{"compound": "ZnCd4MgTe6", "space_group": "Cm, No. 8", "system": "In incorporated on the Cd sublattice (site 4 of 4), site fraction 1/12", "method": "GGA-PBE", "remark": "doubtful", "energy of substitution [eV]": 0.8}
{"compound": "ZnLi3", "space_group": "Fm-3m, No. 225", "system": "Bi incorporated on the Zn sublattice, site fraction 1/8", "method": "optB88-vdW", "energy of substitution [eV]": -1.5}